First-principles data

MgIn5Se8 in I-4m2, neutral Se vacancy (next to 3 In and 1 Mg), 28-atom cell by LDA -> density of states within about 0.4 eV of the Fermi level 0.202 states/eV per atom
GaPSe4 in P-42c, tetragonal, substitutional S impurity at the Se site (S_Se), site fraction 1/32 by r²SCAN+D3(BJ)-ATM -> substitution energy -0.31 eV